According to r2SCAN, La2Rh4PdAs3 in P-4m2 has a nearest neighbours (Rh–As) of 2.36 Å, a nearest neighbours (Rh–Pd) of 2.61 Å and a nearest neighbours (La–Rh) of 3.11 Å. At the r2SCAN level, Au5LaPd6 in Immm shows an interband ε2 (0.5 eV) of 81, an interband ε2 (0.75 eV) of 39, an interband ε2 (1 eV) of 26, an interband ε2 (1.25 eV) of 23, an interband ε2 (1.5 eV) of 24 and an interband ε2 (2 eV) of 19.